{"compound": "C8H8Cu2Mo4N4O13", "space_group": "P-1", "method": "r2SCAN+rVV10", "exfoliation energy normalised by in-plane area [meV Å⁻²]": 18.9, "energy of exfoliation [meV/atom]": 25, "depth of the monolayer valence band maximum below the vacuum level [eV]": 4.39, "depth of the monolayer conduction band minimum below the vacuum level [eV]": 3.32}
{"compound": "As₂Te₂Se", "space_group": "R3̄m", "method": "r2SCAN+rVV10", "exfoliation energy normalised by in-plane area [meV Å⁻²]": 21.0, "energy of exfoliation [meV/atom]": 57, "depth of the monolayer valence band maximum below the vacuum level [eV]": 5.03}
{"compound": "TiSbSe₄", "space_group": "C2/m", "method": "r2SCAN+rVV10", "exfoliation energy normalised by in-plane area [meV Å⁻²]": 18.5, "energy of exfoliation [meV/atom]": 75, "monolayer density of states at the Fermi level [per eV per atom]": 0.45, "monolayer work function [eV]": 5.70, "layer thickness z_max − z_min from atomic coordinates [Å]": 3.12}
{"compound": "NaSbBr4", "space_group": "C2/c", "method": "r2SCAN+rVV10", "exfoliation energy normalised by in-plane area [meV Å⁻²]": 12.1, "energy of exfoliation [meV/atom]": 49, "depth of the monolayer valence band maximum below the vacuum level [eV]": 6.96, "depth of the monolayer conduction band minimum below the vacuum level [eV]": 3.85}
{"compound": "V₃Br₇Cl", "space_group": "P3m1", "method": "r2SCAN+U+rVV10", "exfoliation energy normalised by in-plane area [meV Å⁻²]": 13.9, "energy of exfoliation [meV/atom]": 60, "monolayer density of states at the Fermi level [per eV per atom]": 0.59, "vacuum level shift ΔE_vac across the layer [eV]": 0.09}
{"compound": "ScSBr", "space_group": "Pmmn", "method": "r2SCAN+rVV10", "exfoliation energy normalised by in-plane area [meV Å⁻²]": 13.7, "energy of exfoliation [meV/atom]": 44, "depth of the monolayer valence band maximum below the vacuum level [eV]": 7.01, "depth of the monolayer conduction band minimum below the vacuum level [eV]": 4.51}
{"compound": "FePtBr6", "space_group": "C2/c", "method": "r2SCAN+U+rVV10", "exfoliation energy normalised by in-plane area [meV Å⁻²]": 14.7, "energy of exfoliation [meV/atom]": 66, "depth of the monolayer valence band maximum below the vacuum level [eV]": 6.76, "depth of the monolayer conduction band minimum below the vacuum level [eV]": 5.18}
{"compound": "NbOI₂", "space_group": "C2", "method": "r2SCAN+rVV10", "exfoliation energy normalised by in-plane area [meV Å⁻²]": 16.1, "energy of exfoliation [meV/atom]": 59, "depth of the monolayer valence band maximum below the vacuum level [eV]": 5.54}
{"compound": "TlBrF₂", "space_group": "C2/m", "method": "r2SCAN+rVV10", "exfoliation energy normalised by in-plane area [meV Å⁻²]": 10.8, "energy of exfoliation [meV/atom]": 44, "depth of the monolayer valence band maximum below the vacuum level [eV]": 8.52}
{"compound": "CdInF₃", "space_group": "C2/m", "method": "r2SCAN+rVV10", "exfoliation energy normalised by in-plane area [meV Å⁻²]": 18.7, "energy of exfoliation [meV/atom]": 44, "depth of the monolayer valence band maximum below the vacuum level [eV]": 5.59, "depth of the monolayer conduction band minimum below the vacuum level [eV]": 3.30}
{"compound": "RhGeS₃", "space_group": "C2/m", "method": "r2SCAN+rVV10", "exfoliation energy normalised by in-plane area [meV Å⁻²]": 17.3, "energy of exfoliation [meV/atom]": 36, "depth of the monolayer valence band maximum below the vacuum level [eV]": 5.35, "depth of the monolayer conduction band minimum below the vacuum level [eV]": 4.67, "layer thickness z_max − z_min from atomic coordinates [Å]": 8.28}
{"compound": "CrSiSe₃", "space_group": "R3̄", "method": "r2SCAN+rVV10", "exfoliation energy normalised by in-plane area [meV Å⁻²]": 18.4, "energy of exfoliation [meV/atom]": 62, "depth of the monolayer valence band maximum below the vacuum level [eV]": 6.00, "depth of the monolayer conduction band minimum below the vacuum level [eV]": 4.38}
{"compound": "InSe2", "space_group": "C2/m", "method": "r2SCAN+rVV10", "exfoliation energy normalised by in-plane area [meV Å⁻²]": 17.8, "energy of exfoliation [meV/atom]": 42, "depth of the monolayer valence band maximum below the vacuum level [eV]": 5.90, "depth of the monolayer conduction band minimum below the vacuum level [eV]": 5.02}
{"compound": "Fe₂VS₃", "space_group": "P2₁/m", "method": "r2SCAN+rVV10", "exfoliation energy normalised by in-plane area [meV Å⁻²]": 20.2, "energy of exfoliation [meV/atom]": 62, "depth of the monolayer valence band maximum below the vacuum level [eV]": 5.44, "depth of the monolayer conduction band minimum below the vacuum level [eV]": 5.00}
{"compound": "SnGe₂I₆", "space_group": "C2/m", "method": "r2SCAN+rVV10", "exfoliation energy normalised by in-plane area [meV Å⁻²]": 12.5, "energy of exfoliation [meV/atom]": 67, "E_exf (lower-energy stacking) [meV Å⁻²]": 13.0}
{"compound": "CsHg2F7", "space_group": "Cmmm", "method": "r2SCAN+rVV10", "exfoliation energy normalised by in-plane area [meV Å⁻²]": 42.0, "energy of exfoliation [meV/atom]": 117, "exfoliation energy E_exf with the layer frozen at its bulk geometry [meV Å⁻²]": 54.6, "monolayer density of states at the Fermi level [per eV per atom]": 0.23, "monolayer work function [eV]": 7.44}